(101) surface of α-cristobalite SiO2 with a single-silanol density of 4.9 nm⁻², etch step (*O)SiF3 + CF2(g) → SiF3-CF2-*O (CF2 inserting into the Si-O back bond; once the site has reacted with 2 HF), 1.63 nm² cell; transition-state theory on HSE06-D3(BJ)//r2SCAN+rVV10 (remark: r2SCAN+rVV10 missed its lab check on barriers); common logarithm of the rate in s⁻¹ per empty site for crossing the barrier from the gas at 1 Torr and 25 °C: -10.2; common logarithm of the rate in s⁻¹ per empty site for crossing the barrier from the gas at 1 Torr and 250 °C: -5.9; common logarithm of the rate in s⁻¹ per empty site for crossing the barrier from the gas at 1 Torr and 600 °C: -3.4; log10 of the rate constant in s⁻¹ for reaction from the adsorbed state at 25 °C: -3.7; log10 of the rate constant in s⁻¹ for reaction from the adsorbed state at 250 °C: 2.5; log10 of the rate constant in s⁻¹ for reaction from the adsorbed state at 600 °C: 5.8
adatom-reconstructed clean Si(111)-2×2, reaction SiH2Cl2(g) → SiHCl2* + H* (dissociative adsorption; SiHCl2 goes to the Si adatom and H to the Si rest atom) at an adatom and the nearest rest atom (bare Si and bare Si), 1.54 nm² cell; transition-state theory on r2SCAN+rVV10 (remark: this method missed its lab check on barriers); lg(r/s⁻¹) per free surface site, gas → TS, 1 Torr, 400 °C: -0.2; lg(r/s⁻¹) per free surface site, gas → TS, 1 Torr, 600 °C: 0.3; lg(r/s⁻¹) per free surface site, gas → TS, 1 Torr, 800 °C: 0.7; lg(r/s⁻¹) per free surface site, gas → TS, 1 Torr, 1000 °C: 1.0; log10 of the rate constant in s⁻¹ from the adsorbed state at 400 °C: 7.9; log10 of the rate constant in s⁻¹ from the adsorbed state at 600 °C: 8.9
H-terminated Si0.5Ge0.5(001)-(2×1) apart from the reaction site, pseudomorphically strained to Si (−2.0%), reaction SiHCl3(g) → SiHCl2* + Cl* (dissociative adsorption; SiHCl2 goes to the Ge atom and Cl to the Si atom) at the two atoms of one dimer (bare Si and bare Ge), 2.36 nm² cell; transition-state theory on RPBE//r2SCAN+rVV10 (remark: r2SCAN+rVV10 missed its lab check on barriers; a barrierless path may exist; one random arrangement of the alloy); lg(r/s⁻¹) per free surface site, gas → TS, 1 Torr, 400 °C: -4.1; lg(r/s⁻¹) per free surface site, gas → TS, 1 Torr, 600 °C: -2.8; lg(r/s⁻¹) per free surface site, gas → TS, 1 Torr, 800 °C: -2.0; lg(r/s⁻¹) per free surface site, gas → TS, 1 Torr, 1000 °C: -1.5